Computed values

According to DFT (r2SCAN), hexagonal B6RhRu3 [P-6m2] has an enthalpy of formation of -0.3 eV atom⁻¹. According to hybrid DFT (HSE06), monoclinic LiPSe2 [Cc] has an enthalpy of formation of -0.6 eV atom⁻¹. According to r2SCAN+rVV10, RbAlSi [P63/mmc] has an enthalpy of formation of -0.1 eV atom⁻¹. In experiments on BrK (Fm-3m), the formation enthalpy is -93.7 kcal/mol (NaCl type, 298 K). At the r2SCAN+rVV10 level, rock-salt BrK [Fm-3m] shows an enthalpy of formation of -2.0 eV atom⁻¹. As measured, CHgN2 (phase not stated) has a formation enthalpy of 276 kJ/mol (298 K). According to r2SCAN+D4, monoclinic CHgN2 [P21/c] has an enthalpy of formation of 0.4 eV atom⁻¹. According to r2SCAN+rVV10, cubic GeNiSe [P213] has an enthalpy of formation of -0.3 eV atom⁻¹. At the hybrid DFT (HSE06) level, cubic BMgO3Rb [P213] shows an enthalpy of formation of -2.5 eV atom⁻¹. At the r2SCAN+D4 level, HIO [Pnma] shows an enthalpy of formation of -0.5 eV atom⁻¹. At the r2SCAN+rVV10 level, monoclinic B4C6Li5 [C2/m] shows an enthalpy of formation of -0.4 eV atom⁻¹. At the DFT (r2SCAN) level, orthorhombic CSiTh3 [Cmcm] shows an enthalpy of formation of -0.5 eV atom⁻¹. According to r2SCAN+rVV10, cubic HgTh [Pm-3m] has an enthalpy of formation of -0.3 eV atom⁻¹. At the DFT (r2SCAN) level, cubic Ga3Li [Pm-3m] shows an enthalpy of formation of -0.2 eV atom⁻¹.